reaction Co(iPr-amd)2(g) + Al(CH3)3(g) → CoAl(s) + 2 CH3CN(g) + 13/2 C2H4(g) + 2 HCN(g) + 9/2 H2(g), iPr-amd: N,N'-diisopropylacetamidinate; ωB97M(2) with measured sublimation enthalpies and rev-vdW-DF2's formation energy of the solid (remark: the same calculation in ωB97M-V missed its lab check); reaction enthalpy at 298 K: 9.10 eV
SiH3OC(CF3)(CHC(CF3)(O))* → hfac* + SiH3* on Cu(111), hfac: hexafluoroacetylacetonate; r2SCAN+rVV10//rev-vdW-DF2 (remark: the same calculation in rev-vdW-DF2 missed its lab check; it probably has a faster way to split); activation barrier from the adsorbed reactant: 0.59 eV; energy of the transition state relative to the gas-phase reactant: -0.90 eV
wurtzite AlN (P63mc), Pt on Al's site; DD-RSH-CAM; distance from the Pt atom to its nearest neighbour, N (charge -3): 2.09 Å; displacement of the Pt atom from the lattice site (charge -3): 0.58 Å
Ru on W's site in free-standing monolayer 2H-WS2; HSE (remark: such values missed their lab check); transition level above valence band (+2/+1): -0.10 eV; transition level below conduction band (+2/+1): 2.46 eV; transition level relative to the vacuum level (+2/+1): -6.21 eV; transition level above valence band (+1/0): 0.82 eV; transition level below conduction band (+1/0): 1.54 eV; transition level relative to the vacuum level (+1/0): -5.29 eV